* Ca-doped, O-deficient tetragonal Hf0.5Zr0.5O2 (P42/nmc) with Ca on 3.12% of cation sites and compensating vacancies on 1.56% of O sites, stress-free, one quasi-random Zr16Hf15CaO63 cell: DFT (LDA) (remark: not checked against measurements) tr(ε∞)/3 5.35
* zirconium-doped HfO2 in the monoclinic P21/c structure (50% of cation sites, layer-by-layer filling of adjoining cation planes perpendicular to the ferroelectric phase's a axis), stress-free, Hf16Zr16O64 cell: DFT (LDA) (remark: not checked against measurements) tr(ε∞)/3 5.14
* monoclinic (P21/c) HfO2 with Ca on 3.12% of the cation sites and Nb on 6.25% of the cation sites, stress-free, one quasi-random Hf29Nb2CaO64 cell: DFT (r2SCAN) (remark: not checked against measurements) tr(ε∞)/3 4.64
* tetragonal (P42/nmc) HfO2 with Y on 12.5% of the cation sites and compensating vacancies on 3.12% of the O sites, with the dopants clustered on neighbouring sites, stress-free, Hf28Y4O62 cell: DFT (LDA) (remark: not checked against measurements; the cell is held, and may deform if free) tr(ε∞)/3 5.08
* monoclinic ZrO2, space group P21/c, with Ga on 12.5% and Ta on 12.5% of cation sites, stress-free, one quasi-random Zr24Ga4Ta4O64 cell: hybrid DFT (HSE06) (remark: not checked against measurements) tr(ε∞)/3 4.53
* Hf0.5Zr0.5O2:Ti (9.38 cat%) in the monoclinic P21/c phase, stress-free, one quasi-random Zr15Hf14Ti3O64 cell: r2SCAN+rVV10 (remark: not checked against measurements) tr(ε∞)/3 4.91
* monoclinic ZrO2, space group P21/c, with Lu on 6.25% and Nb on 6.25% of cation sites, stress-free, one quasi-random Zr28Lu2Nb2O64 cell: DFT (LDA) (remark: not checked against measurements) tr(ε∞)/3 5.37
* monoclinic ZrO2, space group P21/c, with In on 6.25% and Ta on 6.25% of cation sites, stress-free, one quasi-random Zr28In2Ta2O64 cell: hybrid DFT (HSE06) (remark: not checked against measurements) tr(ε∞)/3 4.53
* Ba-doped, O-deficient tetragonal Hf0.5Zr0.5O2 (P42/nmc) with Ba on 3.12% of cation sites and compensating vacancies on 1.56% of O sites, clamped to the polar phase's (111) plane at +1% biaxial strain, in its own lowest orientation, one quasi-random Zr16Hf15BaO63 cell: DFT (r2SCAN) (remark: not checked against measurements; the tetragonal cell is distorted, and is tetragonal only on average) tr(ε∞)/3 4.88
* Gd-doped, O-deficient tetragonal Hf0.5Zr0.5O2 (P42/nmc) with Gd on 12.5% of cation sites and compensating vacancies on 3.12% of O sites, clamped to the polar phase's (111) plane at 0% biaxial strain, in its own lowest orientation, one quasi-random Hf14Zr14Gd4O62 cell: DFT-PBEsol (remark: not checked against measurements; the tetragonal cell is distorted, and is tetragonal only on average; nearer to cubic than to tetragonal) tr(ε∞)/3 5.25
* polar orthorhombic ZrO2 (space group 29) with cation-site Mg at 6.25% and compensating O vacancies on 3.12% of the O sublattice, (111) film at 0% biaxial strain, one quasi-random Zr30Mg2O62 cell: DFT-PBEsol (remark: not checked against measurements) tr(ε∞)/3 5.32
* Zr-doped monoclinic HfO2 (space group P21/c), 25% of cation sites, with the dopants filling adjacent cation planes one after another normal to the b axis of the polar phase, stress-free, Hf24Zr8O64 cell: hybrid DFT (HSE06) (remark: not checked against measurements) tr(ε∞)/3 4.33